Calculated properties

ordered Mg0.75Hg0.25Se (P-43m), valence-band holes by HSE06 with spin–orbit coupling => maximum PF/τ at 300 K 10 ×10¹⁰ W/(m K² s), maximum PF/τ at 600 K 35 ×10¹⁰ W/(m K² s), maximum PF/τ at 900 K 55 ×10¹⁰ W/(m K² s)